According to DFT (r2SCAN), monoclinic Sc6Mn3AlGa2C3 (space group C2/m) (-2.4% strain along the [100] axis, no transverse cell relaxation) has a density of states within about 0.4 eV of the Fermi level of 0.348 states/eV per atom, an energy relative to the unstrained cell of 7.964 meV/atom and a uniaxial stress, positive in tension of -7.101 GPa.
According to DFT (PBEsol), tetragonal TaNbWMo (space group P4/nmm) has a density of states within about 0.4 eV of the Fermi level of 0.716 states/eV per atom and an energy relative to the P4mm order of 1.288 meV/atom.
According to rev-vdW-DF2, orthorhombic Ni10SnSiSe4 (space group Cmmm) (-2.4% axial strain in the [001] direction) has a density of states within about 0.4 eV of the Fermi level of 0.601 states/eV per atom, an energy relative to the unstrained cell of 3.777 meV/atom and a uniaxial stress, positive in tension of -3.646 GPa.
According to BLYP, orthorhombic Ca4Ir2RhPtN4 (space group Fmmm) has a density of states within about 0.4 eV of the Fermi level of 0.356 states/eV per atom.
According to DFT-LDA, cubic Ir3Cd7 (space group Im-3m) (-1.5% equibiaxial strain in (111)) has a density of states within about 0.4 eV of the Fermi level of 0.493 states/eV per atom.
At the DFT (r2SCAN) level, cubic SnTe2 (space group Pa-3) (-1.5% equibiaxial strain in (111)) (remark: doubtful) shows a density of states within about 0.4 eV of the Fermi level of 0.502 states/eV per atom.
According to hybrid DFT (HSE06), monoclinic MgTa5O12 (space group C2) (with the lattice vectors of MgV5O12) has a density of states within about 0.4 eV of the Fermi level of 0.140 states/eV per atom.
At the DFT-LDA level, triclinic TaMo4Se10 (space group P1) (under an applied pressure of 3 GPa) shows a density of states within about 0.4 eV of the Fermi level of 0.321 states/eV per atom.
At the AM05 level, orthorhombic Nb3Ru5Ni4 (space group Pmmm) (-3% equibiaxial strain in (100)) shows a density of states within about 0.4 eV of the Fermi level of 0.853 states/eV per atom.
At the DFT (PBEsol) level, monoclinic Ag9Cu3Sn4 (space group Pm) (-4.5% equibiaxial strain in (010), other strain components zero) shows a density of states within about 0.4 eV of the Fermi level of 0.232 states/eV per atom and a mean in-plane stress, positive in tension of -14.21 GPa.
According to DFT (PBEsol), trigonal Sn3Ge2Si (space group P3m1) has a density of states within about 0.4 eV of the Fermi level of 0.163 states/eV per atom.
At the SG4 level, rhombohedral Sc3In3SnSe8 (space group R-3m) shows a density of states within about 0.4 eV of the Fermi level of 0.167 states/eV per atom.